Calculated properties

| crystal | space group | system | functional | remark | result |
|---|---|---|---|---|---|
| wolfram (W) | #229 | hafnium diffusion by exchange with a vacancy, substitutional on the W site, paired with V_W | RPBE on r²SCAN geometries | not checked against measurements | activation energy for migration in three dimensions 1.70 eV; peak energy of the highest impurity–vacancy exchange step, measured from the most strongly bound impurity–vacancy pair 1.04 eV; solute–vacancy binding enthalpy at 0 K (positive when the pair is bound) 0.11 eV |
| surface obtained by adsorbing 0.8 HCl per nm² on the bare (001) face of anatase TiO₂ | - | 1.28 nm² surface cell | r²SCAN+rVV10 | a rebuilt layer, which a real surface needn't reach; the starting surface has a lower form | Q_Bader (mean, before modification) of surface O that ends up bonded to 1 added H -1.10 e; post-modification mean Bader charge of surface O bound to 1 added H -1.14 e; mean O–Ti back-bond length before modification, for back bonds that stay intact, surface O bonded to 1 of the added H 1.742 Å; mean d(O–Ti) of intact back bonds, post-modification, surface O with 1 added H 1.754 Å |
| the reaction 3 Cu(P(CH3)3)Cp(g) + 3/2 [Al(CH3)2Cl]2(g) → Cu3Al(s) + Al(CH3)2Cp(g) + AlCl3(g) + 2 CpH(g) + 3 P(CH3)3(g) + 2 C2H4(g) + H2(g) | - | - | rev-vdW-DF2 | this method missed its lab check, putting depositions too far uphill | electronic energy of reaction 2.42 eV; thermodynamic driving force as ΔG of reaction at 200 °C, each gas at 1 bar -1.32 eV; thermodynamic driving force as ΔG of reaction at 300 °C, each gas at 1 bar -2.01 eV; thermodynamic driving force as ΔG of reaction at 400 °C, each gas at 1 bar -2.67 eV |
| amorphous multicomponent oxide with In, Ga and Zn cations in a mole ratio of 1:1:4 | - | O atom (bonded to 2 Ga and 1 Zn at 1.84 to 1.96 Å), no defects, quench #5 | r2SCAN | such values missed their lab check; a learned potential made the glass | ¹⁷O NMR quadrupolar coupling parameter C_Q 4.64 MHz; electric-field-gradient (EFG) asymmetry η 0.61 |
| CH3CHCHC(CH3)O adsorbed on Al-terminated Ni2Al3(10-11) | - | - | optB88-vdW//rev-vdW-DF2 | the same calculation in rev-vdW-DF2 missed its lab check | adsorption energy, with more negative values meaning stronger binding -3.27 eV; formation energy taking CH₄(g), H₂O(g) and H₂(g) as reference states 2.03 eV |
| the gas-phase ligand exchange SiH2Br2 + AlH3 → SiH3Br + AlH2Br | - | - | r²SCAN-D4//ωB97X-D3(BJ) | not checked against measurements | enthalpic barrier at 298 K from infinitely separated reactants along the singlet reaction path -14.8 kJ/mol |
| amorphous oxide of Ga and Zn in the atomic ratio 1:1 | - | Ga atom (bonded to 4 O at 1.79 to 1.94 Å), no defects, quench #6 | r2SCAN | such values missed their lab check; a learned potential made the glass | quadrupole interaction constant C_Q of the ⁷¹Ga nucleus 17.4 MHz; electric-field-gradient (EFG) asymmetry η 0.70 |
| Tb-doped antipolar orthorhombic Pbca Hf₀.₅Zr₀.₅O₂ with 6.25% Tb on the cation sites and 1.56% charge-compensating O vacancies on the O sites | - | stress-free, Hf₁₅Zr₁₅Tb₂O₆₃ SQS supercell, one configuration | HSE06 on r²SCAN+rVV10 geometries | not checked against measurements; 4f levels left out | E_HOMO − E_HOMO(polar Pca2_1 phase), anion-aligned -0.09 eV; ΔE_C relative to the polar Pca21 phase (aligned at the anions) 0.06 eV |
| a shorted capacitor of polar (Pca21) Hf0.5Zr0.5O2 (001) between O-ended RuO2(100) electrodes | - | 8 cation planes thick, ordered alloy, rutile RuO2 strained to fit the film, abrupt single-domain model, polarization counted from cubic fluorite, with 1 O added for each outermost cation at its top interface, polarized away from the top interface, at the interface that the polarization points toward | r²SCAN+rVV10 | not checked against measurements; the film reconstructed here | areal number density of film O to electrode Ru contacts 7.6 per nm²; min. contact length (film O to electrode Ru) 1.85 Å; average contact length d_avg from oxygen in the film to ruthenium in the electrode 2.00 Å; areal number density of film Hf to electrode O contacts 5.0 per nm²; min. contact length (film Hf to electrode O) 2.04 Å; average contact length d_avg from hafnium in the film to oxygen in the electrode 2.10 Å |
| 6-atom Mn cluster on hydroxylated monoclinic HfO₂(1̄11), with 2.3 terminal OH and 2.3 bridging OH per nm² | - | putative global minimum, unreacted with the surface | HSE06+D3(BJ)//r²SCAN+rVV10 | the same calculation in r2SCAN+rVV10 missed its lab check; rests on an intact structure that is metastable against reacting with the surface | binding energy per atom relative to isolated adatoms (positive = bound) 0.64 eV; E_b = (E_slab + n E_atom − E_cluster/slab)/n 1.63 eV; dissociation energy into adsorbed 4-atom and 2-atom clusters 0.53 eV |
| zirconium(IV) carbide (ZrC) | #225 | under [111] uniaxial tensile stress | r2SCAN | past the first instability in r2SCAN | stiffness of the softest long-wavelength acoustic mode at a tensile strain of 17.5% 31.5 GPa; stiffness of the softest long-wavelength acoustic mode at a tensile strain of 20% 10.9 GPa; stiffness of the softest long-wavelength acoustic mode at a tensile strain of 30% -66.8 GPa |
| bixbyite diindium trioxide | #206 | pair made of gallium replacing indium and zirconium replacing indium, charge +1, on the In site with 6 O at 2.18 Å and the In site with 6 O at 2.13 to 2.23 Å, atom: O with 1 Zr at 2.08 Å, 1 Ga at 2.11 Å and 2 In at 2.29 Å, 2.1 Å from the defect | r2SCAN | - | ground-state partial charge on oxygen from Bader analysis -1.32 e; change in O Bader charge relative to the perfect crystal -0.03 e |
| wurtzite aluminium nitride | - | pair made of germanium replacing aluminum and oxygen replacing nitrogen, charge 0, Cs symmetry, atom: the defect's O, with 3 Al as neighbours | HSE06 at r²SCAN's lattice | - | highest single-atom vibrational wavenumber with all other atoms frozen 631 1/cm |
| Mn in place of Si at the coincident-lattice interface between the Si-terminated (111) face of NiSi₂ and the O-terminated (0001) face of α-quartz SiO₂ | - | most open Si site, solute density 1/0.88 nm⁻², coincidence cell 7:4, twist 19.1°, ε(SiO₂) = 2.4%, 2.4% | r2SCAN | not checked against measurements; an idealized interface, with no sites tried inside the SiO2; the partner has distorted | impurity segregation energy with respect to a substitutional lattice site in bulk NiSi₂ (negative if bound) 1.01 eV |
| clean adatom-covered Ge(111)-(2×2) surface | - | neutral Se atom on Ge's site, 1.66 nm² surface cell | r²SCAN+rVV10 | the dopant has lost some of that site's bonds | mean length of the Se atom's bonds to the host (in an adatom's place) 2.70 Å; bond length averaged over all bonds from a second-atomic-layer Se atom to the host lattice 2.53 Å |
| metathesis reaction WH₂Br₃ + AlH₃ → WH₃Br₂ + AlH₂Br in the gas phase | - | - | transition-state theory with Eckart tunneling on r²SCAN-D4//ωB97X-D3(BJ) | not checked against measurements; in ωB97M-V at 300 °C it's limited by collisions, so only an upper bound; overstated, as the saddle lies below the reactants; the pair may be trapped as a complex; strong spin-orbit coupling is left out | log10 of the bimolecular rate constant in cm³/(molecule·s) at 100 °C (high-pressure limit) -9.4; log10 of the bimolecular rate constant in cm³/(molecule·s) at 200 °C (high-pressure limit) -9.3; log10 of the bimolecular rate constant in cm³/(molecule·s) at 300 °C (high-pressure limit) -9.3; log10 of the bimolecular rate constant in cm³/(molecule·s) at 400 °C (high-pressure limit) -9.3 |